DFT results

According to r2SCAN, F interstitial in amorphous In-Ga-Zn-O (In:Ga:Zn = 2:2:1) (charge -1, as a fluoride ion, with F bonded to Zn at 1.99 Å, In at 2.20 Å, In at 2.41 Å) (remark: a learned potential made the glass) has a highest harmonic wavenumber of the defect's atoms, with the host held of 387 cm-1 and a Bader charge of that F of -0.80 e.
At the ωB97M-V//ωB97X-D3(BJ) level, the gas-phase dissociation LaCl2Br⁻ → LaClBr + Cl⁻ (remark: not checked against measurements) shows a dissociation energy at 0 K of 3.24 eV.
At the r2SCAN level, an O atom (bonded to 1 Ga and 3 Zn; 2.83 Å from the defect) at an O vacancy (charge +2; the missing O was bonded to 1 In and 3 Zn; nearest metals Zn at 1.9 Å, Zn at 2.1 Å, In at 2.2 Å, Zn at 2.5 Å and Zn at 3.6 Å) in amorphous In-Ga-Zn oxide (In:Ga:Zn = 1:1:4) (remark: such values missed their lab check; a learned potential made the glass) shows a quadrupole coupling C_Q of ¹⁷O of -3.98 MHz and a field-gradient asymmetry η of 0.43.
At the rev-vdW-DF2 level, CH3C(CH2)C(CH2)CH2 adsorbed on Ru(10-15) shows a shortest bond from adsorbate C to surface Ru of 2.15 Å and a longest C-C bond length within the adsorbate of 1.50 Å.
According to RPBE//r2SCAN+rVV10, the reaction HfBr2* + F* + HBr(g) → HfBr3* + HF(g) at a top Hf atom (originally bonded to 6 F) on HfF$_{4}$ surface with (100) orientation (1.52 nm² cell) (remark: not checked against measurements; a state may be metastable) has a reaction energy of the ligand's uptake of 0.92 eV.
According to optB88-vdW//r2SCAN+rVV10, the reaction O-H* + Hf(MeCp)2Me(OMe) → O-Hf(MeCp)2Me* + MeOH (Hf(MeCp)2Me(OMe) = methoxo(methyl)bis(methylcyclopentadienyl)hafnium) at a full inhibitor layer of acetylacetone (enol) (bound by Hacac + OH* → C5H7O2* + H2O; 3.3 per nm²), less one molecule per cell, on OH-terminated amorphous HfO$_{2}$ (6.7 OH nm⁻²) (1.19 nm² cell) (remark: not checked against measurements; a surface atom is drawn up, over an unknown barrier; one patch of a glass that a learned potential made) has a reaction energy (from the separated reactants to the separated products) of 0.33 eV.
According to B2GP-PLYP-D3(BJ)//ωB97X-D3(BJ), gaseous TaF5(NHMe2) (name: (dimethylamine)pentafluorotantalum) (remark: not checked against measurements) has a vertical ionization energy of 11.86 eV, an adiabatic ionization energy (the cation is in loosely held pieces) of 9.29 eV, an adiabatic electron affinity of 0.33 eV and an anion vertical detachment energy of 1.05 eV.
According to PBEsol + Boltzmann transport with a constant mean free path, hexagonal LaPd$_{2}$Ga$_{3}$ [P6/mmm, hexagonal] (r2SCAN structure) (remark: not checked against measurements) has a transverse orbital magnetoresistance Δρ/ρ (averaged over three axes, with field times mean free path at 100 T nm) of 3.4 %, a transverse orbital magnetoresistance Δρ/ρ (averaged over three axes, with field times mean free path at 1000 T nm) of 61 %, a longitudinal orbital magnetoresistance Δρ/ρ (averaged over three axes, with field times mean free path at 100 T nm) of 1.4 % and a longitudinal orbital magnetoresistance Δρ/ρ (averaged over three axes, with field times mean free path at 1000 T nm) of 18 %.
According to LAK on r2SCAN geometries, a Ga atom (bonded to 4 O; 3.05 Å from the defect) at interstitial H (charge +1; as a hydroxyl; nearest metals In at 2.6 Å, In at 2.6 Å, In at 3.0 Å, Ga at 3.0 Å and Zn at 3.3 Å) in low-density a-InGaZnO$_{4}$ (ρ = 4.75 g/cm³) (remark: such values missed their lab check; a learned potential made the glass) has a quadrupole coupling C_Q of ⁷¹Ga of 16.8 MHz.
At the r2SCAN + Boltzmann transport with a constant relaxation time level, BaPd4B [Pnma] (r2SCAN structure, axes b < a < c) (remark: this method missed its lab check on Hall coefficients for a constant mean free path; the mean Hall coefficient's sign depends on the scattering that is assumed; so anisotropic that a polycrystal's value can lie far from the mean) shows an ordinary weak-field Hall coefficient at 295 K (negative if electron-like) (field along a) of 11.4 ×10⁻¹⁰ m³/C, an ordinary weak-field Hall coefficient at 295 K (negative if electron-like) (field along b) of -5.33 ×10⁻¹⁰ m³/C, an ordinary weak-field Hall coefficient at 295 K (negative if electron-like) (field along c) of -8.47 ×10⁻¹⁰ m³/C and an ordinary weak-field Hall coefficient at 295 K (negative if electron-like) (averaged over directions) of -0.803 ×10⁻¹⁰ m³/C.
At the r2SCAN ΔSCF on r2SCAN+rVV10 geometries level, a C atom (bonded to 2 C and O, and to Al of the surface) of intact adsorbed acetylacetone (enol) on bare Al(111) surface (coverage 0.91 per nm²) (remark: its lab check passed, but had no case like this) shows a core-level C 1s binding energy (from the Fermi level, calibrated to one measured line) of 285.49 eV.
At the PBEsol ΔSCF on r2SCAN+rVV10 geometries level, a C atom (in a molecule with no bond to the surface; bonded to H, O and 2 C) of intact adsorbed iPrOH on (0001)-oriented α-Al$_{2}$O$_{3}$ with its surface hydroxylated to 15.3 bridging OH per nm² (coverage 0.73 per nm²) shows a core-level C 1s binding energy (from the vacuum level of the adsorbate-free surface, calibrated to one measured line) of 291.20 eV.
According to HSE06 ΔSCF on r2SCAN geometries, a Zn atom (with a share of the trapped electrons; neighbours O at 2.00, 2.05 and 2.46 Å; nearest metal Zn at 2.51 Å; 1.84 Å from the defect) at an O vacancy (charge 0; the missing O was bonded to 2 In and 2 Zn; nearest metals Zn at 1.7 Å, Zn at 1.8 Å, In at 2.4 Å, In at 2.7 Å and Zn at 2.7 Å) in amorphous mixed oxide of indium, gallium and zinc in the atomic proportions 5:1:3 (remark: not checked against measurements; a learned potential made the glass) has a core-level Zn 2p binding-energy shift (relative to its element's mean in the defect-free film) of 0.14 eV.
At the RPBE + transition-state theory with r2SCAN vibrations level, the point defect $\mathrm{Lu_{i}}$ in orthorhombic LuSi (lutetium monosilicide) [Cmcm, orthorhombic] (remark: the same calculation in r2SCAN missed its lab check on diffusion in compounds; its lowest form is Lu on Si's site plus Si interstitial) shows a log10 of the defect's own diffusion coefficient in cm²/s at 300 °C (along a) of -12.6.
According to rev-vdW-DF2, NH adsorbed on Al/Ni-terminated NiAl(110) (0.94 nm² cell) (remark: not checked against measurements; lies above a mixture of thinner and denser layers in rev-vdW-DF2) has a mean formation energy per adsorbate (4.3 per nm², against NH3(g) and H2(g)) of -0.40 eV.
At the transition-state theory on ωB97M-V//r2SCAN+rVV10 level, the reaction C4H12NOSi* + H2O → C4H13NOSi + OH* at a full inhibitor layer of bis(dimethylamino)dimethylsilane (bound by SiMe2(NMe2)2 + H* → SiC4H12N* + C2H7N; 3.1 per nm²) on OH-terminated amorphous Ta$_{2}$O$_{5}$ (4.7 OH nm⁻²) (1.27 nm² cell, gas at 10 Pa) (remark: r2SCAN+rVV10 missed its lab check on layers' densities and losses; a lower path may exist; one patch of a glass that a learned potential made; the products lie above the transition state; the slab has a lower form) shows a Arrhenius activation energy of the reaction from the adsorbed state (250 °C) of 0.87 eV, a log10 of the rate constant of the reaction from the adsorbed state in s⁻¹ (250 °C) of 4.3 and a log10 of the reaction probability per collision (250 °C) of -9.8.